Calculated properties

With transition-state theory on RPBE//r2SCAN+rVV10, we obtain for the reaction O-VO(OiPr)2* + H2O → O-V(OH)2(OiPr)2* (addition across a double bond; following O-H* + VO(OiPr)3 → O-VO(OiPr)2* + iPrOH; the grafted V is bonded to one O of the surface) on low-cristobalite SiO₂(101) with 4.9 single silanol groups per square nanometre (1.63 nm² cell) (remark: not checked against measurements; a higher saddle may lie on the way) a log10 of the number of barrier crossings per second per free site from the gas at 1 Torr, 100 °C of -11.6, a log10 of the number of barrier crossings per second per free site from the gas at 1 Torr, 200 °C of -9.0, a log10 of the number of barrier crossings per second per free site from the gas at 1 Torr, 300 °C of -7.2, a log10 of the number of barrier crossings per second per free site from the gas at 1 Torr, 400 °C of -6.0, a log10(k/s⁻¹) from the adsorbed state at 100 °C of -5.1 and a log10(k/s⁻¹) from the adsorbed state at 200 °C of -1.6.
Calculations on the etch step (*Ge)SiH(OH)2 + HCl(g) → *GeH + SiHCl(OH)2(g) (HCl breaking the last Si-Ge back bond) on H-terminated Ge(111) (one H per surface Ge atom) (1.25 nm² cell) with transition-state theory on RPBE//r2SCAN+rVV10 (remark: r2SCAN+rVV10 missed its lab check on barriers) yield a decadic logarithm of the barrier-crossing frequency per vacant site in s⁻¹ from the gas at 1 Torr and 25 °C of -20.2, a decadic logarithm of the barrier-crossing frequency per vacant site in s⁻¹ from the gas at 1 Torr and 250 °C of -10.7 and a decadic logarithm of the barrier-crossing frequency per vacant site in s⁻¹ from the gas at 1 Torr and 600 °C of -5.5.
With transition-state theory on RPBE//r2SCAN+rVV10, we obtain for the etch step (*Si)Si(OH)3 + H2O2(g) → *Si(OH) + Si(OH)4(g) (H2O2 breaking the last Si-Si back bond; once the site has reacted with 2 H2O) on H-terminated Si(110) (one H per surface Si atom) (1.25 nm² cell) (remark: r2SCAN+rVV10 missed its lab check on barriers; a lower path may exist) a decadic logarithm of the barrier-crossing frequency per vacant site in s⁻¹ from the gas at 1 Torr and 25 °C of -20.4, a decadic logarithm of the barrier-crossing frequency per vacant site in s⁻¹ from the gas at 1 Torr and 250 °C of -11.3, a decadic logarithm of the barrier-crossing frequency per vacant site in s⁻¹ from the gas at 1 Torr and 600 °C of -6.3 and a log10(k/s⁻¹) for barrier crossing from the adsorbed state at 25 °C of -11.2.